Computed values

The complex formed by an oxygen vacancy defect and barium on the hafnium site in baddeleyite-type HfO2 was studied in HSE, where its net spin moment (charge 0) equals 0 μB, its net spin moment (charge -1) equals 1 μB, its net spin moment (charge -2) equals 0 μB and its net spin moment (charge -3) equals 1 μB.
The complex formed by vanadium on the silicon site and scandium on the silicon site in 4H-SiC was studied in HSE, where its net spin moment (charge +1) equals 1 μB, its net spin moment (charge 0) equals 0 μB, its net spin moment (charge -1) equals 1 μB and its net spin moment (charge -2) equals 2 μB.